DFT results

According to r2SCAN+rVV10, the reaction GeH2(g) + Cl* → GeH2Cl* (insertion in a surface bond) at a surface Si atom on Cl-covered Si(110) (1.25 nm² cell) (remark: not checked against measurements; includes the strain of a crowded layer) has an E_a from the adsorbed state of 0.51 eV, an apparent activation energy (TS relative to the separated reactants) of 0.05 eV, a reverse activation energy of 0.33 eV and an effective energy barrier (largest climb from any state to any later state on the path) of 0.51 eV.

At the RPBE//r2SCAN+rVV10 level, the reaction O-SiHCl2* + H → O-SiHCl* + HCl (ligand's removal by a hydrogen atom; following O-H* + SiHCl3 → O-SiHCl2* + HCl; the grafted Si is bonded to one O of the surface) on hydroxylated α-cristobalite SiO2(101) (single silanols, 4.9 OH/nm²) (1.63 nm² supercell) (remark: not checked against measurements) shows an activation energy E_a measured from the adsorbed state of 0.49 eV, a ΔE‡ relative to separated reactants of 0.57 eV, a back-reaction barrier from the surface-bound products of 0.57 eV and an overall barrier height including desorption, max(E_j − E_i) over all states i and later states j of 0.57 eV.

At the HSE06-D3(BJ)//r2SCAN+rVV10 level, the reaction [C2H3O2]* + Ru(acac)3 → acac* + [C2H3O2]Ru(acac)2 (Ru(acac)3 = tris(acetylacetonato)ruthenium) at a full inhibitor layer of acetic acid (bound by AcOH + NH2* → C2H3O2* + NH3; 4.3 per nm²) on amorphous Si3N4 with 4.3 NH2 and 4.3 NH per 100 Å² of surface (1.16 nm² supercell) (remark: not checked against measurements; crowded by its periodic images; from a constrained structure, not a true saddle; its edge-sharing tetrahedra may be unusually reactive; one patch of a glass that a learned potential made; the slab has a lower form) shows an activation barrier relative to the adsorbed state of 4.54 eV.

According to HSE06-D3(BJ)//r2SCAN+rVV10, the reaction SiH2Cl2(g) → SiHCl2* + H* (dissociative adsorption) at the two atoms of one dimer (bare Ge and bare Ge) on clean silicon(001)-2×1 with its top two layers of germanium (2.36 nm² surface cell) (remark: r2SCAN+rVV10 missed its lab check on barriers) has an E_a from the adsorbed state of 0.68 eV, an apparent activation energy (TS relative to the separated reactants) of 0.06 eV, a reverse activation energy of 1.88 eV and an effective energy barrier (largest climb from any state to any later state on the path) of 0.68 eV.

According to rev-vdW-DF2//r2SCAN+rVV10, the reaction Ru(PhEt)(Et-chd) → Ru(PhEt)* + Et-chd (Ru(PhEt)(Et-chd) = (1-ethyl-1,4-cyclohexadiene)(ethylbenzene)ruthenium) on amorphous Al2O3 surface bearing 7.2 OH groups per nm² (1.11 nm² supercell) (remark: r2SCAN+rVV10 missed its lab check on barriers; a lower path may exist; from a constrained structure, not a true saddle; one patch of a glass that a learned potential made; the slab has a lower form) has an activation barrier relative to the adsorbed state of 2.54 eV and an apparent barrier (transition state vs. separated reactants) of 1.48 eV.